tetragonal ordered Ta0.5Nb2.5Co2Cu [I4/mmm, No. 139] was studied in HSE12s (remark: doubtful: it includes the strain energy of another functional's geometry), where its ΔH_mix relative to Ta3Co2Cu (P4/mmm) and Nb3Co2Cu (P4/mmm) equals -7.238 meV/atom.